Simulation summary

Within r2SCAN+rVV10, C$_{14}$H$_{10}$N$_2$O$_4$S (No. 2) is found to have a m*$_{DOS}$ (electrons) of 15 mₑ, a N$_C$ (300 K) of 1.5e+21 per cm³, an energy separation to the next conduction band of 0.04 eV, an effective mass of holes of 5.8 mₑ, a valence-band density-of-states effective mass of 6.8 mₑ and a valence-band effective DOS at 300 K of 4.4e+20 per cm³.
Within r2SCAN, Tb$_3$FeGaS$_7$ (terbium iron gallium sulfide) (No. 173) is found to have a m*$_{DOS}$ (electrons) of 6.7 mₑ, a N$_C$ (300 K) of 4.3e+20 per cm³, a gap to the next-higher conduction band in the same spin channel of 0.21 eV, an effective mass of holes of 4.1 mₑ, a valence-band density-of-states effective mass of 4.1 mₑ and a valence-band effective DOS at 300 K of 2e+20 per cm³.
Within r2SCAN, TlCdGaF$_6$ (thallium cadmium gallium fluoride) (No. 74) is found to have a m*$_{DOS}$ (electrons) of 1.7 mₑ, a N$_C$ (300 K) of 5.3e+19 per cm³, an energy separation to the next conduction band of 1.60 eV, an effective mass of holes of 5.0 mₑ, a valence-band density-of-states effective mass of 8.3 mₑ and a valence-band effective DOS at 300 K of 6.1e+20 per cm³.
Within r2SCAN, Cs$_2$PbCuF$_6$ (cesium lead copper fluoride) (No. 225) is found to have a m*$_{DOS}$ (electrons) of 2.7 mₑ, a N$_C$ (300 K) of 1.1e+20 per cm³, a gap to the next-higher conduction band in the same spin channel of 3.23 eV, an effective mass of holes of 1.1 mₑ, a valence-band density-of-states effective mass of 1.9 mₑ and a valence-band effective DOS at 300 K of 6.7e+19 per cm³.
RbBa$_2$TaO$_5$ (rubidium barium tantalum oxide) (No. 71) was studied in r2SCAN, where its m*$_{DOS}$ (electrons) equals 2.5 mₑ, its N$_C$ (300 K) equals 1e+20 per cm³, its energy separation to the next conduction band equals 0.42 eV, its effective mass of holes equals 5.7 mₑ, its valence-band density-of-states effective mass equals 13 mₑ and its valence-band effective DOS at 300 K equals 1.1e+21 per cm³.
Rb$_3$Au$_3$As$_2$ (rubidium gold arsenide) (No. 166) was studied in r2SCAN+rVV10, where its m*$_{DOS}$ (electrons) equals 0.39 mₑ, its N$_C$ (300 K) equals 6.2e+18 per cm³, its energy separation to the next conduction band equals 0.59 eV, its effective mass of holes equals 0.77 mₑ, its valence-band density-of-states effective mass equals 2.8 mₑ and its valence-band effective DOS at 300 K equals 1.2e+20 per cm³.
La$_2$Te$_2$S (No. 72) was studied in r2SCAN+rVV10, where its m*$_{DOS}$ (electrons) equals 0.49 mₑ, its N$_C$ (300 K) equals 8.5e+18 per cm³, its energy separation to the next conduction band equals 0.95 eV, its effective mass of holes equals 0.43 mₑ, its valence-band density-of-states effective mass equals 0.55 mₑ and its valence-band effective DOS at 300 K equals 1e+19 per cm³.
Within r2SCAN+rVV10, Ca$_6$Te$_5$Se (No. 12) is found to have a m*$_{DOS}$ (electrons) of 0.96 mₑ, a N$_C$ (300 K) of 2.4e+19 per cm³, an energy separation to the next conduction band of 0.55 eV, an effective mass of holes of 0.62 mₑ, a valence-band density-of-states effective mass of 0.95 mₑ and a valence-band effective DOS at 300 K of 2.3e+19 per cm³.
Within r2SCAN, KLiIn$_2$O$_4$ (potassium lithium indium oxide) (No. 63) is found to have a m*$_{DOS}$ (electrons) of 0.26 mₑ, a N$_C$ (300 K) of 3.2e+18 per cm³, an energy separation to the next conduction band of 1.63 eV, an effective mass of holes of 6.2 mₑ, a valence-band density-of-states effective mass of 15 mₑ and a valence-band effective DOS at 300 K of 1.4e+21 per cm³.
CsLiAgCl$_3$ (cesium lithium silver chloride) (No. 63) was studied in r2SCAN+rVV10, where its m*$_{DOS}$ (electrons) equals 0.43 mₑ, its N$_C$ (300 K) equals 7.2e+18 per cm³, its energy separation to the next conduction band equals 1.06 eV, its effective mass of holes equals 1.4 mₑ, its valence-band density-of-states effective mass equals 4.8 mₑ and its valence-band effective DOS at 300 K equals 2.7e+20 per cm³.
C$_9$H$_8$OS (No. 19) was studied in r2SCAN+rVV10, where its m*$_{DOS}$ (electrons) equals 5.3 mₑ, its N$_C$ (300 K) equals 3e+20 per cm³, its energy separation to the next conduction band equals 0.00 eV, its effective mass of holes equals 6.2 mₑ, its valence-band density-of-states effective mass equals 9.7 mₑ and its valence-band effective DOS at 300 K equals 7.6e+20 per cm³.
Within r2SCAN+rVV10, Rb$_3$La$_2$CeS$_6$ (rubidium lanthanum cerium sulfide) (No. 12) is found to have a m*$_{DOS}$ (electrons) of 1.4 mₑ, a N$_C$ (300 K) of 4e+19 per cm³, a gap to the next-higher conduction band in the same spin channel of 0.06 eV, an energy separation to the opposite-spin conduction band minimum of 0.05 eV, a valence-band density-of-states effective mass of 19 mₑ and a valence-band effective DOS at 300 K of 2.1e+21 per cm³.
GaV$_4$S$_8$ (gallium vanadium sulfide) (No. 216) was studied in HSE06, where its m*$_{DOS}$ (electrons) equals 0.69 mₑ, its N$_C$ (300 K) equals 1.4e+19 per cm³, its effective mass of holes equals 1.3 mₑ, its valence-band density-of-states effective mass equals 2.7 mₑ and its valence-band effective DOS at 300 K equals 1.1e+20 per cm³.
Within r2SCAN+rVV10, Na$_2$UPu$_2$S$_6$ (sodium uranium plutonium sulfide) (No. 12) is found to have a m*$_{DOS}$ (electrons) of 8.2 mₑ, a N$_C$ (300 K) of 5.9e+20 per cm³, a gap to the next-higher conduction band in the same spin channel of 0.00 eV, an energy separation to the opposite-spin conduction band minimum of 0.92 eV, an effective mass of holes of 1.8 mₑ and a valence-band density-of-states effective mass of 2.8 mₑ.
Mg$_{30}$MnFeO$_{32}$ (magnesium manganese iron oxide) (No. 47) was studied in r2SCAN+U, where its m*$_{DOS}$ (electrons) equals 19 mₑ, its N$_C$ (300 K) equals 2.1e+21 per cm³, its gap to the next-higher conduction band in the same spin channel equals 0.00 eV, its energy separation to the opposite-spin conduction band minimum equals 0.10 eV, its valence-band density-of-states effective mass equals 13 mₑ and its valence-band effective DOS at 300 K equals 1.2e+21 per cm³.
C$_{14}$H$_{18}$Ag$_2$Br$_4$N$_2$ (No. 14) was studied in r2SCAN+rVV10, where its m*$_{DOS}$ (electrons) equals 7.8 mₑ, its N$_C$ (300 K) equals 5.4e+20 per cm³, its energy separation to the next conduction band equals 0.00 eV, its effective mass of holes equals 17 mₑ, its valence-band density-of-states effective mass equals 12 mₑ and its valence-band effective DOS at 300 K equals 1.1e+21 per cm³.
Within r2SCAN+rVV10, U$_2$H$_2$BrCl$_3$ (No. 156) is found to have a m*$_{DOS}$ (electrons) of 10 mₑ, a N$_C$ (300 K) of 8.4e+20 per cm³, a gap to the next-higher conduction band in the same spin channel of 0.00 eV, an effective mass of holes of 18 mₑ, a valence-band density-of-states effective mass of 13 mₑ and a valence-band effective DOS at 300 K of 1.1e+21 per cm³.
Within r2SCAN, La$_2$ZnO$_4$ (lanthanum zinc oxide) (No. 62) is found to have a m*$_{DOS}$ (electrons) of 0.62 mₑ, a N$_C$ (300 K) of 1.2e+19 per cm³, an energy separation to the next conduction band of 0.66 eV, an effective mass of holes of 2.8 mₑ, a valence-band density-of-states effective mass of 4.8 mₑ and a valence-band effective DOS at 300 K of 2.6e+20 per cm³.
Within r2SCAN, Cu$_3$(CO$_3$)$_2$(OH)$_2$ (No. 14) is found to have a m*$_{DOS}$ (electrons) of 7.5 mₑ, a N$_C$ (300 K) of 5.2e+20 per cm³, a gap to the next-higher conduction band in the same spin channel of 0.00 eV, an energy separation to the opposite-spin conduction band minimum of 0.15 eV, an effective mass of holes of 9.7 mₑ and a valence-band density-of-states effective mass of 10 mₑ.
Within r2SCAN+rVV10, PbHgNpBr6 (P-31c) is found to have a m*$_{DOS}$ (electrons) of 21 mₑ, a N$_C$ (300 K) of 2.4e+21 per cm³, a gap to the next-higher conduction band in the same spin channel of 0.00 eV, an effective mass of holes of 2.0 mₑ, a valence-band density-of-states effective mass of 1.8 mₑ and a valence-band effective DOS at 300 K of 5.8e+19 per cm³.
Within r2SCAN, La$_2$CrTaN$_5$ (lanthanum chromium tantalum nitride) (No. 4) is found to have a m*$_{DOS}$ (electrons) of 0.96 mₑ, a N$_C$ (300 K) of 2.4e+19 per cm³, a gap to the next-higher conduction band in the same spin channel of 0.50 eV, an effective mass of holes of 4.5 mₑ, a valence-band density-of-states effective mass of 6.1 mₑ and a valence-band effective DOS at 300 K of 3.7e+20 per cm³.
KTlAg2I4 (I222) was studied in r2SCAN+rVV10, where its m*$_{DOS}$ (electrons) equals 3.0 mₑ, its N$_C$ (300 K) equals 1.3e+20 per cm³, its energy separation to the next conduction band equals 1.19 eV, its effective mass of holes equals 0.65 mₑ, its valence-band density-of-states effective mass equals 0.81 mₑ and its valence-band effective DOS at 300 K equals 1.8e+19 per cm³.
Fr2NaGdI6 (Fm-3m) was studied in r2SCAN+rVV10, where its m*$_{DOS}$ (electrons) equals 25 mₑ, its N$_C$ (300 K) equals 3.2e+21 per cm³, its gap to the next-higher conduction band in the same spin channel equals 0.04 eV, its energy separation to the opposite-spin conduction band minimum equals 0.72 eV, its effective mass of holes equals 1.3 mₑ and its valence-band density-of-states effective mass equals 5.1 mₑ.
GdCu$_2$O$_4$ (gadolinium copper oxide) (No. 15) was studied in r2SCAN, where its m*$_{DOS}$ (electrons) equals 1.6 mₑ, its N$_C$ (300 K) equals 5.2e+19 per cm³, its gap to the next-higher conduction band in the same spin channel equals 0.47 eV, its effective mass of holes equals 5.9 mₑ, its valence-band density-of-states effective mass equals 8.2 mₑ and its valence-band effective DOS at 300 K equals 5.9e+20 per cm³.